- ScAlO$_{3}$ (R32): DFT-PBE (remark: doubtful) average electron effective mass 1.88 m_0